Calculated properties

R-3c Al2O3(01-12) on R-3m SrCN2(11-20) was studied in r2SCAN+rVV10, where its interface separation energy equals 1.21 J m-2, its minimum interfacial distance equals 1.93 angstrom and its interface dipole potential equals 1.91 eV.